First-principles data

1. clean Ru(10-10) surface, reaction HfCl4 → HfCl3* + Cl* at a full inhibitor layer of (dimethylamino)trimethylsilane (bound by SiMe3(NMe2) → SiC5H14N* + ½ H2; 2.2 per nm²), less one molecule per cell,, 0.92 nm² cell, gas at 10 Pa: transition-state theory on r2SCAN+rVV10 (remark: not checked against measurements; r2SCAN+rVV10's magnetism here may be an artefact; the product can fall back, so it assumes a further step that takes 1 s; with estimated vibrations) log10 of the site-normalized net reaction rate in s⁻¹ at 150 °C, with competing channels neglected 1.0, log10 of the site-normalized net reaction rate in s⁻¹ at 250 °C, with competing channels neglected 0.9, log10 of the site-normalized net reaction rate in s⁻¹ at 350 °C, with competing channels neglected 0.9
2. a-SiO2 with a surface OH coverage of 4.1 per nm², reaction O-[C10H23Si]* + Hf(NMe2)4 → O-Hf(NMe2)3* + [C10H23Si]NMe2 (Hf(NMe2)4 = tetrakis(dimethylamido)hafnium) at a full inhibitor layer of (dimethylamino)dimethyl(octyl)silane (bound by SiMe2(nOct)(NMe2) + H* → SiC10H23* + C2H7N; 2.8 per nm²), 1.45 nm² cell, gas at 10 Pa: transition-state theory on ωB97M-V//r2SCAN+rVV10 (remark: not checked against measurements; one patch of a glass that a learned potential made; the slab has a lower form; with estimated vibrations) log10 of the site-normalized net reaction rate in s⁻¹ at 150 °C, with competing channels neglected -23.5, log10 of the site-normalized net reaction rate in s⁻¹ at 250 °C, with competing channels neglected -20.1, log10 of the site-normalized net reaction rate in s⁻¹ at 350 °C, with competing channels neglected -17.7
3. bare Cu(111), reaction C8H17S* → C8H17* + S* at a full inhibitor layer of 1-octanethiol (bound by OctSH → C8H17S* + ½ H2; 6.1 per nm²), 1.48 nm² cell: transition-state theory on optB88-vdW//r2SCAN+rVV10 (remark: r2SCAN+rVV10 missed its lab check on layers' densities and losses; the product can fall back, so it assumes a further step that takes 1 s; the products may lie far above their lowest places; with estimated vibrations) log10 of the site-normalized net reaction rate in s⁻¹ at 150 °C, with competing channels neglected -14.6
4. a-HfO2 with a surface OH coverage of 6.7 per nm², reaction O-H* + HfCl4 → O-HfCl3* + HCl at a full inhibitor layer of isopropanol (bound by iPrOH + OH* → C3H7O* + H2O; 5.0 per nm²), 1.19 nm² cell, gas at 10 Pa: transition-state theory on optB88-vdW//r2SCAN+rVV10 (remark: not checked against measurements; from a constrained structure, not a true saddle; includes a rearrangement of the surface; one patch of a glass that a learned potential made; other bonds change too; with estimated vibrations) log10 of the site-normalized net reaction rate in s⁻¹ at 150 °C, with competing channels neglected -22.6, log10 of the site-normalized net reaction rate in s⁻¹ at 250 °C, with competing channels neglected -18.5, log10 of the site-normalized net reaction rate in s⁻¹ at 350 °C, with competing channels neglected -15.7
5. Si0.5Ge0.5(100) with Si–Ge dimers each carrying OH on the Si and H on the Ge, the OH alternating sides along the row, reaction O-H* + HfCl4 → O-HfCl3* + HCl, 1.22 nm² cell, gas at 10 Pa: transition-state theory on optB88-vdW//r2SCAN+rVV10 (remark: r2SCAN+rVV10 missed its lab check on sticking probabilities; one random arrangement of the alloy) log10 of the site-normalized net reaction rate in s⁻¹ at 150 °C, with competing channels neglected 4.1, log10 of the site-normalized net reaction rate in s⁻¹ at 250 °C, with competing channels neglected 4.1, log10 of the site-normalized net reaction rate in s⁻¹ at 350 °C, with competing channels neglected 3.8, log10 of the site-normalized net reaction rate in s⁻¹ at 450 °C, with competing channels neglected 3.5
6. clean W(110) surface, reaction [C4H9S]* + ZrCp(NMe2)3 → NMe2* + [C4H9S]Zr(C5H5)(NMe2)2 (ZrCp(NMe2)3 = (cyclopentadienyl)tris(dimethylamido)zirconium) at a full inhibitor layer of butanethiol (bound by BuSH → C4H9S* + ½ H2; 6.1 per nm²), 1.48 nm² cell, gas at 10 Pa: transition-state theory on rev-vdW-DF2//r2SCAN+rVV10 (remark: not checked against measurements; an inhibitor lifts off the surface, over an unknown barrier; from a constrained structure, not a true saddle; the final products' energy is unknown; with estimated vibrations) log10 of the site-normalized net reaction rate in s⁻¹ at 150 °C, with competing channels neglected -108.1, log10 of the site-normalized net reaction rate in s⁻¹ at 250 °C, with competing channels neglected -88.8, log10 of the site-normalized net reaction rate in s⁻¹ at 350 °C, with competing channels neglected -75.7
7. bare TiN(100), reaction Mo(CO)6 → Mo(CO)5* + CO* at a full inhibitor layer of butyltrihydroxysilane (bound by Si(nBu)(OH)3 → SiC4H11O3* + ½ H2; 5.6 per nm²), 1.78 nm² cell, gas at 10 Pa: transition-state theory on r2SCAN+rVV10 (remark: not checked against measurements; a structure isn't fully relaxed; a surface atom is drawn up, over an unknown barrier; from a constrained structure, not a true saddle; its electronic state is in doubt; the final products' energy is unknown; with estimated vibrations) log10 of the site-normalized net reaction rate in s⁻¹ at 150 °C, with competing channels neglected -113.5, log10 of the site-normalized net reaction rate in s⁻¹ at 250 °C, with competing channels neglected -92.2, log10 of the site-normalized net reaction rate in s⁻¹ at 350 °C, with competing channels neglected -77.7